{"formula": "GdPaO4", "sg": "No. 141", "xc": "DFT (r2SCAN)", "calculated bandgap [eV]": 2.99}
{"formula": "K3GdBr6", "sg": "P21/c", "xc": "hybrid DFT (HSE06)", "calculated bandgap [eV]": 5.57}